Calculations on C12H30IKN6O6 [R-3] with r2SCAN+rVV10 yield a magnitude of the O quadrupole coupling constant of 9.74 MHz, a highest ν_NQR(O) of 2.66 MHz, a principal EFG component V_zz at the N site of -8.14 ×10²¹ V/m², a (V_xx − V_yy)/V_zz at the N site of 0.22, a magnitude of the N quadrupole coupling constant of 4.02 MHz and a highest ν_NQR(N) of 3.24 MHz. With r2SCAN, we obtain for BaPtInSn2 [Imm2] a magnitude of the In quadrupole coupling constant of 299 MHz and a highest ν_NQR(In) of 49.6 MHz. Calculations on KCa2TcN4 [Pmn21] with r2SCAN yield a magnitude of the Ca quadrupole coupling constant of 3.61 MHz, a highest ν_NQR(Ca) of 0.767 MHz, a principal EFG component V_zz at the Tc site of 4.49 ×10²¹ V/m², a (V_xx − V_yy)/V_zz at the Tc site of 0.64, a magnitude of the Tc quadrupole coupling constant of 14.0 MHz and a highest ν_NQR(Tc) of 2.25 MHz. Calculations on DyVO4 [I41/a] with r2SCAN yield a magnitude of the O quadrupole coupling constant of 1.91 MHz and a highest ν_NQR(O) of 0.544 MHz. With r2SCAN, we obtain for LaIr2Zn2 [P4/mmm] a magnitude of the Zn quadrupole coupling constant of 33.0 MHz and a highest ν_NQR(Zn) of 9.43 MHz. Calculations on BaThS3 [Pnma] with r2SCAN+rVV10 yield a magnitude of the Th quadrupole coupling constant of 704 MHz and a highest ν_NQR(Th) of 187 MHz. Calculations on Sr2Pd2Ge [Fdd2] with r2SCAN yield a magnitude of the Pd quadrupole coupling constant of 208 MHz, a highest ν_NQR(Pd) of 56.7 MHz, a principal EFG component V_zz at the Ge site of -2.97 ×10²¹ V/m², a (V_xx − V_yy)/V_zz at the Ge site of 0.93, a magnitude of the Ge quadrupole coupling constant of 14.1 MHz and a highest ν_NQR(Ge) of 2.18 MHz. With r2SCAN, we obtain for BaAg2ZnAl [Imm2] a magnitude of the Zn quadrupole coupling constant of 8.69 MHz, a highest ν_NQR(Zn) of 2.50 MHz, a principal EFG component V_zz at the Al site of -1.40 ×10²¹ V/m², a (V_xx − V_yy)/V_zz at the Al site of 0.81, a magnitude of the Al quadrupole coupling constant of 4.98 MHz and a highest ν_NQR(Al) of 1.36 MHz. With r2SCAN, we obtain for Zr3Ti3NiAs2 [P-62m] a magnitude of the Ti quadrupole coupling constant of 10.0 MHz, a highest ν_NQR(Ti) of 2.01 MHz, a principal EFG component V_zz at the Ni site of 4.59 ×10²¹ V/m², a (V_xx − V_yy)/V_zz at the Ni site of 0.00, a magnitude of the Ni quadrupole coupling constant of 18.0 MHz and a highest ν_NQR(Ni) of 8.99 MHz. Calculations on Li2LaNpO6 [R-3] with r2SCAN yield a magnitude of the La quadrupole coupling constant of 91.0 MHz, a highest ν_NQR(La) of 19.5 MHz, a principal EFG component V_zz at the Np site of 10.2 ×10²¹ V/m², a (V_xx − V_yy)/V_zz at the Np site of 0.00, a principal EFG component V_zz at the O site of 3.17 ×10²¹ V/m² and a (V_xx − V_yy)/V_zz at the O site of 0.35. Calculations on BaBeSiO4 [Cm] with r2SCAN yield a magnitude of the Be quadrupole coupling constant of 0.047 MHz, a highest ν_NQR(Be) of 0.027 MHz, a principal EFG component V_zz at the Si site of 0.32 ×10²¹ V/m² and a (V_xx − V_yy)/V_zz at the Si site of 0.77. With r2SCAN, we obtain for NdOBr [P4/nmm] a magnitude of the Br quadrupole coupling constant of 46.2 MHz and a highest ν_NQR(Br) of 23.1 MHz.